crystal & space group & functional & remark & result \\
\hline
Pm-3m CoAl(100) on Fm-3m BaO(100), fit 2 & - & r²SCAN+rVV10 with HSE06 band edges & this method failed a lab check: a barrier's change between two metals on one substrate & Φ$_{Bn}$ 0.443 eV; Φ$_{Bp}$ 2.78 eV \\
film of P4$_2$/mnm MgH$_2$(110) on P$\bar{4}$2$_1$m BaSe$_3$(100) & - & r²SCAN+rVV10 & - & separation work 0.588 J m⁻²; shortest interatomic distance across the interface 1.51 Å; interface dipole barrier -0.417 eV \\
junction between Cd$_{0.4375}$Zn$_{0.5625}$Se and Zn$_{0.8125}$Cd$_{0.125}$Mg$_{0.0625}$Se$_{0.75}$Te$_{0.25}$, strained to Zn$_{0.75}$Cd$_{0.25}$Se (001) & - & HSE06+SOC & - & conduction-band offset (Zn0.8125Cd0.125Mg0.0625Se0.75Te0.25 minus Cd0.4375Zn0.5625Se) 0.389 eV; valence-band offset (Cd0.4375Zn0.5625Se minus Zn0.8125Cd0.125Mg0.0625Se0.75Te0.25) -0.335 eV; calculated energy gap of Cd0.4375Zn0.5625Se 1.79 eV; calculated energy gap of Zn$_{0.8125}$Cd$_{0.125}$Mg$_{0.0625}$Se$_{0.75}$Te$_{0.25}$ 1.84 eV \\
P$\bar{1}$ CaGe$_2$O$_5$(10$\bar{1}$) covered by P$\bar{3}$m1 Hf$_2$N$_2$S(01$\bar{1}$1) & - & r²SCAN+rVV10 with HSE06 band edges & - & valence-band offset (Hf$_2$N$_2$S minus CaGe$_2$O$_5$) 2.93 eV; conduction-band offset (Hf$_2$N$_2$S minus CaGe$_2$O$_5$) 0.00518 eV \\
film of P6$_3$/mmc Mg(10$\bar{1}$1) on I$\bar{4}$ Ti$_3$Ge(110) & - & r²SCAN+rVV10 & - & separation work 1.85 J m⁻²; shortest interatomic distance across the interface 2.61 Å; contact potential difference (CPD) 0.154 eV \\
film of P4$_2$/mnm TaO$_2$(100) on P3$_1$21 AlAsO$_4$(01$\bar{1}$2), lattice match 2 & - & r²SCAN+rVV10 & this method failed a lab check: work of separation & separation work 1.75 J m⁻² \\
R-3 ZnTiO3(0001) on F-43m BeS(110) & - & r²SCAN+rVV10 with HSE06 band edges & - & valence-band offset (ZnTiO$_3$ minus BeS) 0.524 eV; conduction-band offset (ZnTiO$_3$ minus BeS) 1.21 eV \\
film of Immm Ti$_3$B$_4$(001) on P6$_3$/mmc Dy(0001) & - & r²SCAN+rVV10 & - & separation work 2.40 J m⁻²; shortest interatomic distance across the interface 3.10 Å; contact potential difference (CPD) 0.648 eV \\
film of P4/nmm ThOTe(001) on Pnma CsPbBr$_3$(010) & - & r²SCAN+rVV10 & - & separation work 0.313 J m⁻²; shortest interatomic distance across the interface 3.31 Å; interface dipole barrier -0.373 eV \\
film of R$\bar{3}$m Bi$_2$Se$_3$(0001) on P$\bar{3}$m1 MgI$_2$(0001) & - & r²SCAN+rVV10 & - & separation work 0.234 J m⁻²; shortest interatomic distance across the interface 3.94 Å; interface dipole barrier 0.112 eV \\
Sc(0001) on YF3(010) (β-YF3 structure) & - & r²SCAN+rVV10 & this method failed a lab check: a work of adhesion's change between two substrates & ideal work of separation (W$_{sep}$) 0.960 J m⁻²; effective work of adhesion min(W$_{sep}$, 2γ_metal) 0.958 J m⁻²; Young–Dupré contact angle 111 deg \\
Pnma HfSi(210) contact on 4H SiC(11$\bar{2}$0) & - & r²SCAN+rVV10 with HSE06 band edges & this method failed a lab check: a barrier's change between two metals on one substrate & Φ$_{Bn}$ 1.13 eV; Φ$_{Bp}$ 2.01 eV \\
film of Fm$\bar{3}$m Ag(110) on P4$_2$/nmc HfO$_2$(100), lattice match 2 & - & r²SCAN+rVV10 & - & shortest interatomic distance across the interface 2.38 Å; interface dipole barrier 0.728 eV \\
AlZr on a-HfSiO$_4$ & - & r²SCAN with HSE06 band edges & a learned potential made the glass; doubtful & Φ$_{Bp}$ 4.86 eV \\
P6$_3$/mmc Ti$_2$AlN(0001) contact on P$\bar{3}$m1 Nd$_2$O$_2$Se(0001) & - & r²SCAN+rVV10 with HSE06 band edges & this method failed a lab check: a barrier's change between two metals on one substrate; 4f levels left out & Φ$_{Bn}$ 0.363 eV; Φ$_{Bp}$ 2.62 eV \\
P63/mmc Tl(0001) on R-3m LaSb5O12(10-11) & - & r²SCAN+rVV10 & - & shortest interatomic distance across the interface 2.37 Å; interface dipole barrier -1.05 eV \\
CaCu$_2$O$_2$ & I4$_1$/amd & HSE06 & - & calculated VBM–CBM gap 2.75 eV \\
R$\bar{3}$m Sb$_2$Te$_3$(0001) covered by P4$_2$/nmc ZrO$_2$(101) & - & r²SCAN+rVV10 with HSE06 band edges & - & valence-band offset (ZrO$_2$ minus Sb$_2$Te$_3$) -3.11 eV; conduction-band offset (ZrO$_2$ minus Sb$_2$Te$_3$) 2.37 eV \\
MgI$_2$/InSe bilayer & - & r²SCAN+rVV10 with HSE06 band edges & - & conduction-band offset (MgI$_2$ minus InSe) 1.56 eV \\
film of P6$_3$mc GaN(10$\bar{1}$0) on P6$_3$mc ZnO(10$\bar{1}$0) & - & r²SCAN+rVV10 & - & separation work 3.27 J m⁻²; shortest interatomic distance across the interface 1.92 Å; interface dipole barrier 0.168 eV \\
film of P4$_2$/mnm Ti$_2$N(111) on F$\bar{4}$3m GaP(110) & - & r²SCAN+rVV10 & this method failed a lab check: work of separation & separation work 2.70 J m⁻² \\
F$\bar{4}$3m CdSe(100) covered by P4/nmm LaCuOS(001) & - & r²SCAN+rVV10 with HSE06 band edges & - & valence-band offset (LaCuOS minus CdSe) 0.764 eV; conduction-band offset (LaCuOS minus CdSe) 2.23 eV \\
HfB$_2$/GaAs(100) interface & - & r²SCAN with HSE06 band edges & this method failed a lab check: a barrier's change between two contacts on one III–V crystal; this method failed a lab check: a barrier's change between two nitrides or other such compounds on Si or Ge & Φ$_{Bn}$ 0.322 eV; Φ$_{Bp}$ 0.904 eV \\
Pnma LaYO3(110) on P-3m1 SrMg2As2(0001) & - & r²SCAN+rVV10 with HSE06 band edges & - & valence-band offset (LaYO$_3$ minus SrMg$_2$As$_2$) -2.71 eV; conduction-band offset (LaYO$_3$ minus SrMg$_2$As$_2$) 1.79 eV \\